[PBEsol with a finer k-mesh on r2SCAN+rVV10 geometries] orthorhombic (Pca2_1) Hf0.5Zr0.5O2(001) ferroelectric capacitor with Mo(110) electrodes at zero bias, 8 cation planes thick, ordered alloy, bcc Mo strained to fit the film, abrupt single-domain model, polarization counted from cubic fluorite, polarized from bottom to top, with one O moved from the film's outermost layer into the electrode at the bottom interface, one per 79 Å², neutral cell (remark: not checked against measurements; the moved atom left the layer that it was put in; an unfinished lab check has two electrodes in the wrong order): O transfer energy from the film into the electrode = 2.21 eV
[PBEsol with a finer k-mesh on r2SCAN+rVV10 geometries] polar orthorhombic Hf0.5Zr0.5O2(001) thin film (space group Pca2_1) with cobalt-terminated CoSi2(001) top and bottom electrodes shorted together, 8 cation planes thick, ordered alloy, fluorite-type CoSi2 strained to fit the film, abrupt single-domain model, polarization counted from cubic fluorite, polarized from bottom to top, with one O moved from the film's outermost layer into the electrode at the top interface, one per 53 Å², neutral cell (remark: not checked against measurements; the electrode is strained by up to 5.1%; an unfinished lab check has two electrodes in the wrong order): O transfer energy from the film into the electrode = 3.31 eV
[PBEsol with a finer k-mesh on r2SCAN+rVV10 geometries] short-circuited RhAl(110)/Hf0.5Zr0.5O2(001)/RhAl(110) capacitor with a ferroelectric Pca2_1 film, 8 cation planes thick, ordered alloy, CsCl-type RhAl strained to fit the film, abrupt single-domain model, polarization counted from cubic fluorite, polarized from bottom to top, with one O moved from the film's outermost layer into the electrode at the bottom interface, one per 79 Å², neutral cell (remark: not checked against measurements; an electrode reconstructed; an unfinished lab check has two electrodes in the wrong order): O transfer energy from the film into the electrode = 1.38 eV
[PBEsol with a finer k-mesh on r2SCAN+rVV10 geometries] orthorhombic (Pca2_1) Hf0.5Zr0.5O2(001) ferroelectric capacitor with Pt(110) electrodes at zero bias, 8 cation planes thick, ordered alloy, fcc Pt strained to fit the film, abrupt single-domain model, polarization counted from cubic fluorite, polarized from bottom to top, with one O moved from the film's outermost layer into the electrode at the bottom interface, one per 79 Å², neutral cell (remark: not checked against measurements; the electrode is strained by up to 5.7%; an electrode reconstructed; the defect is spread over several sites; an unfinished lab check has two electrodes in the wrong order): O transfer energy from the film into the electrode = 2.54 eV
[PBEsol on r2SCAN+rVV10 geometries] short-circuited TaN(111)/Hf0.5Zr0.5O2(001)/TaN(111) capacitor with a polar Pca2_1 film and Ta-terminated electrodes, 8 cation planes thick, ordered alloy, rock-salt TaN strained to fit the film, abrupt single-domain model, polarization counted from cubic fluorite, polarized from bottom to top, with one O moved from the film's outermost layer into the electrode at the top interface, one per 79 Å², neutral cell (remark: not checked against measurements; an electrode reconstructed; the vacancy moved or changed its form; the defect is spread over several sites; an unfinished lab check has two electrodes in the wrong order): O transfer energy from the film into the electrode = 1.47 eV
[PBEsol with a finer k-mesh on r2SCAN+rVV10 geometries] short-circuited CoAl(110)/Hf0.5Zr0.5O2(001)/CoAl(110) capacitor with a ferroelectric Pca2_1 film, 8 cation planes thick, ordered alloy, CsCl-type CoAl strained to fit the film, abrupt single-domain model, polarization counted from cubic fluorite, polarized from bottom to top, with one O moved from the film's outermost layer into the electrode at the top interface, one per 79 Å², neutral cell (remark: not checked against measurements; the electrode is strained by up to 6.9%; an unfinished lab check has two electrodes in the wrong order): O transfer energy from the film into the electrode = 2.69 eV
[PBEsol on r2SCAN+rVV10 geometries] orthorhombic (Pca2_1) Hf0.5Zr0.5O2(001) ferroelectric capacitor with Rh(110) electrodes at zero bias, 8 cation planes thick, ordered alloy, fcc Rh strained to fit the film, abrupt single-domain model, polarization counted from cubic fluorite, polarized from bottom to top, with one O moved from the film's outermost layer into the electrode at the bottom interface, one per 79 Å², neutral cell (remark: not checked against measurements; the moved atom left the layer that it was put in; an unfinished lab check has two electrodes in the wrong order): O transfer energy from the film into the electrode = 2.20 eV
[PBEsol with a finer k-mesh on r2SCAN+rVV10 geometries] short-circuited IrAl(110)/Hf0.5Zr0.5O2(001)/IrAl(110) capacitor with a ferroelectric Pca2_1 film, 8 cation planes thick, ordered alloy, CsCl-type IrAl strained to fit the film, abrupt single-domain model, polarization counted from cubic fluorite, polarized from bottom to top, with one O moved from the film's outermost layer into the electrode at the bottom interface, one per 79 Å², neutral cell (remark: not checked against measurements; an unfinished lab check has two electrodes in the wrong order): O transfer energy from the film into the electrode = 2.66 eV